Q: What does r2SCAN+rVV10 give for the reaction Ru(dmbd)(CO)3 → Ru(dmbd)(CO)2* + CO (Ru(dmbd)(CO)3 = tricarbonyl(2,3-dimethylbutadiene)ruthenium) on β-Si3N4(0001) with 6.0 Si-H and 6.0 NH per nm² (1.50 nm² cell)?
A: The interatomic distance across the newly formed Ru–N bond in the relaxed product is 2.42 angstrom.